Simulation summary

ScPSe2S2 [P-1], conduction-band electrons | r²SCAN + spin-orbit coupling | Seebeck coefficient at room temperature and a carrier concentration of 1e+18 cm⁻³: -552 μV K⁻¹ | Seebeck coefficient at room temperature and a carrier concentration of 1e+19 cm⁻³: -355 μV K⁻¹ | Seebeck coefficient at room temperature and a carrier concentration of 1e+20 cm⁻³: -166 μV K⁻¹ | Seebeck coefficient at room temperature and a carrier concentration of 1e+21 cm⁻³: -35 μV K⁻¹
aluminum monotelluride (AlTe) [P63/mmc], T/K = 600 | r²SCAN+rVV10 | κ_L: 7.4 W/m·K | isotopically pure κ_ph: 7.8 W/m·K | lattice thermal conductivity κ_L for 100 nm grains: 4.5 W/m·K | lattice contribution to the thermal diffusivity: 5.7 mm²/s | heat capacity at constant volume (C_v): 1.29 MJ/(m³ K) | anharmonic linewidth/frequency (heat-capacity-weighted, %): 1.4
cobalt rhodite (CoRh2O4) [Fd-3m] | r²SCAN+U | maximum phonon frequency: 624 cm-1 | DOS-weighted average phonon frequency ω_av: 386 cm-1 | Debye temperature θ_D from the average phonon frequency: 740 K | width of the widest forbidden frequency range between phonon bands: 54 cm-1 | phonon zero-point energy E_ZP: 71.7 meV/atom | specific heat c_v at 298 K: 0.392 J/g·K
AgPd2(PO4)2 [Fddd], T/K = 300 | r²SCAN | a-axis lattice thermal conductivity: 7.5 W/m·K | κ_ph ∥ b: 3.7 W/m·K | κ_L,c: 5.2 W/m·K
Tl6SI4 [P4/mnc] | r²SCAN+rVV10 and r²SCAN | dimensionless Fröhlich coupling strength for electrons: 1.60 | polaron binding energy E_pol (electron): 24 meV | electron-polaron mass m_pol: 0.37 m_e | Fröhlich coupling constant α for holes: 1.83 | binding energy of the hole polaron: 28 meV | m* (hole polaron): 0.53 m_e
Ca3ZnO4 [P4/mmm], conduction-band electrons | HSE06 + spin-orbit coupling | (PF/τ)_max (300 K): 2.6 ×10¹⁰ W/(m K² s) | (PF/τ)_max (600 K): 7.1 ×10¹⁰ W/(m K² s) | (PF/τ)_max (900 K): 12 ×10¹⁰ W/(m K² s)
NaBaPdH3 [P63/mmc], conduction-band electrons | r²SCAN + spin-orbit coupling | (PF/τ)_max (300 K): 34 ×10¹⁰ W/(m K² s) | (PF/τ)_max (600 K): 82 ×10¹⁰ W/(m K² s) | (PF/τ)_max (900 K): 110 ×10¹⁰ W/(m K² s)
GaSiAsSe [P3m1], T/K = 600 | r²SCAN+rVV10 | phonon frequency below which 50% of the heat is carried for a grain size of 100 nm: 75 cm-1 | phonon frequency below which 90% of the heat is carried for a grain size of 100 nm: 133 cm-1
dysprosium chloride (DyCl3) [Cmcm] | r²SCAN+rVV10 | u_rms(Dy) along a at 298 K: 0.080 Å | square root of the b-axis mean-square displacement of Dy at 298 K: 0.127 Å | 298 K rms displacement ⟨u_c²⟩^(1/2) of dysprosium atoms: 0.096 Å | u_rms(Cl) along a at 298 K: 0.106 Å | square root of the b-axis mean-square displacement of Cl at 298 K: 0.120 Å | 298 K rms displacement ⟨u_c²⟩^(1/2) of chlorine atoms: 0.107 Å
BaLaCuTeS2 [Cmcm] | HSE06 + spin-orbit coupling | relaxation-time-normalized electrical conductivity of the undoped crystal parallel to the a axis at 900 K: 0.00064 ×10¹⁸ per Ω m s | intrinsic electrical conductivity in the b direction divided by the relaxation time at 900 K: 8.9e-05 ×10¹⁸ per Ω m s | intrinsic c-axis conductivity normalised by the relaxation time τ at 900 K: 0.00020 ×10¹⁸ per Ω m s
Hg2P3Cl [C2/c], p-type carriers | HSE06 + spin-orbit coupling | Seebeck coefficient at 600 K and a carrier concentration of 1e+18 cm⁻³: 590 μV K⁻¹ | Seebeck coefficient at 600 K and a carrier concentration of 1e+19 cm⁻³: 392 μV K⁻¹ | Seebeck coefficient at 600 K and a carrier concentration of 1e+20 cm⁻³: 206 μV K⁻¹ | Seebeck coefficient at 600 K and a carrier concentration of 1e+21 cm⁻³: 82 μV K⁻¹
YTa3O9 [P21/m] | r²SCAN (remark: has imaginary modes) | ε_inf: 4.85 | RI: 2.20 | linear birefringence: 0.105 | R (below E_g): 0.141 | high-frequency polarizability α_∞: 21.6 Å³ per formula unit | maximum polar-mode LO frequency ω_LO: 945 cm-1
AgMg2InSe4 [I-42m], p-type carriers | HSE06 + spin-orbit coupling | Seebeck coefficient at 600 K and a carrier concentration of 1e+18 cm⁻³: 682 μV K⁻¹ | Seebeck coefficient at 600 K and a carrier concentration of 1e+19 cm⁻³: 484 μV K⁻¹ | Seebeck coefficient at 600 K and a carrier concentration of 1e+20 cm⁻³: 292 μV K⁻¹ | Seebeck coefficient at 600 K and a carrier concentration of 1e+21 cm⁻³: 135 μV K⁻¹
lithium nitridovanadate (Li7VN4) [P42/nmc], T/K = 600 | r²SCAN | force from third-order IFCs as % of that from second-order IFCs at classical thermal displacements: 23 | 4ph percentage of the scattering rate of heat-carrying modes: 24 | 100 × κ_C/(κ_P + κ_C): 39
TbS2 [P21/c], at 600 K | r²SCAN | frequency below which phonons contribute 50% of κ_L: 51 cm-1 | frequency below which phonons contribute 90% of κ_L: 136 cm-1
Hf2TiPt4Sb4 [I-42m] | r²SCAN | refractive index for light polarized perpendicular to the c axis: 4.082 | index of refraction for c-polarized light: 3.982
Ba3GeS5 [Pnma] | r²SCAN+rVV10 | maximum phonon frequency: 446 cm-1 | highest Γ-point LO phonon wavenumber: 446 cm-1 | DOS-weighted average phonon frequency ω_av: 169 cm-1 | Debye temperature θ_D from the average phonon frequency: 323 K | width of the widest forbidden frequency range between phonon bands: 144 cm-1 | phonon zero-point energy E_ZP: 31.4 meV/atom
rubidium hydroxide (RbOH) [Cmc21], p-type carriers | r²SCAN + spin-orbit coupling | Seebeck coefficient at 600 K and a carrier concentration of 1e+18 cm⁻³: 776 μV K⁻¹ | Seebeck coefficient at 600 K and a carrier concentration of 1e+19 cm⁻³: 578 μV K⁻¹ | Seebeck coefficient at 600 K and a carrier concentration of 1e+20 cm⁻³: 381 μV K⁻¹ | Seebeck coefficient at 600 K and a carrier concentration of 1e+21 cm⁻³: 200 μV K⁻¹
NaCdVO4 [Cmcm] | r²SCAN | ε_inf: 3.63 | lattice contribution to the permittivity ε_latt: 10.5 | RI: 1.91 | linear birefringence: 0.060 | R (below E_g): 0.097 | high-frequency polarizability α_∞: 10.4 Å³ per formula unit
Cs3Mg2Cl7 [I4/mmm] | r²SCAN+rVV10 | vibrational free energy at 50 K: 25 meV/atom | vibrational free energy at 100 K: 19 meV/atom | vibrational free energy at 200 K: -5 meV/atom | vibrational free energy at 298 K: -40 meV/atom | vibrational free energy at 600 K: -191 meV/atom | vibrational free energy at 1000 K: -452 meV/atom
Cd3BeSe4 [P-43m] | r²SCAN+rVV10 and r²SCAN | maximum longitudinal piezoelectric modulus e: 0.18 C/m2 | piezoelectric coefficient d_33 maximized over crystal orientation: 3.3 pC/N | largest piezoelectric shear constant d: 5.7 pC/N | absolute value of the hydrostatic piezoelectric charge coefficient: 0.0 pC/N | piezoelectric voltage constant g_33 maximized over crystal orientation: 38.6 mV m/N | highest thickness coupling coefficient k_t²: 0.4 %
ordered ZnTe0.2Se0.8 [I-4m2] | r²SCAN + spin-orbit coupling | thermoelectric power of the undoped crystal at 900 K: -564 μV K⁻¹
pyrochlore scandium disilicate, O 1s core level | HSE06 | core-level binding energy referenced to the VBM: 527.36 eV
Ca8N4S [F-43m] | r²SCAN (remark: signs depend on the cell's orientation) | piezoelectric strain tensor component d14: -16.9 pC/N